DFT results

Calculations on a Zn vacancy with added H (charge -1; 1.4 Å into the amorphous InGaZn4O7 from the interface; nearest its centre are H at 1.5 Å, O at 2.0 Å and O at 2.0 Å) in a stack of amorphous HfO2 on amorphous InGaZn4O7 with PBEsol on HSE06 geometries (remark: atoms' shifts narrowly missed their lab check; one small model of the interface; includes a wider rearrangement of the stack; the passivant doesn't stay bonded at the defect) yield an initial-state Zn 2p binding-energy shift caused by the defect (one atom 3.8 Å from the defect's centre) of -0.04 eV, an initial-state O 1s binding-energy shift caused by the defect (one atom 4.1 Å from the defect's centre) of 0.17 eV, an initial-state Hf 4f binding-energy shift caused by the defect (one atom 4.2 Å from the defect's centre) of 0.18 eV and an initial-state O 1s binding-energy shift caused by the defect (one atom 4.3 Å from the defect's centre) of 0.02 eV.